DFT results

2H-barium nickelate, +1.5% equibiaxial strain in (10-10) / DFT (r2SCAN) / strain energy 4.071 meV per atom / average in-plane normal stress (+ tensile, − compressive) 3.217 GPa
InGa3Te2Se2 (space group R3m), +1% (0001) biaxial strain, out-of-plane dimension fixed / rVV10 / strain energy 1.554 meV per atom / average in-plane normal stress (+ tensile, − compressive) 0.819 GPa